{"compound": "a-HfO2/O-Co(C5H5)* with 6.7 OH nm⁻², formed via O-H* + CoCp2 → O-Co(C5H5)* + CpH", "system": "reaction Co(C5H5)* + H2 → CoH(C5H5)* + H* (with that H on an atom that held the fragment), A = 1.19 nm² per cell", "method": "HSE06-D3(BJ)//r²SCAN+rVV10", "remark": "not checked against measurements; one patch of a glass that a learned potential made; the precursor's own reaction is doubtful; the reference surface relaxed to a lower form", "ΔE‡ (from the adsorbed state) [eV]": 0.81, "apparent barrier (transition state vs. separated reactants) [eV]": 0.72, "reaction energy to the adsorbed products relative to the separated reactants (annealed surface) [eV]": 0.26}
{"compound": "bare TiN(100)", "system": "reaction [C5H9O2]* + Mo(CO)6 → [C5H9O2]Mo(CO)5* + CO at a full inhibitor layer of pivalic acid (bound by tBuCOOH → C5H9O2* + ½ H2; 3.9 per nm²), less one molecule per cell,, 1.78 nm² cell", "method": "r²SCAN+rVV10", "remark": "not checked against measurements; from a constrained structure, not a true saddle; its electronic state is in doubt", "ΔE‡ (from the adsorbed state) [eV]": 4.50}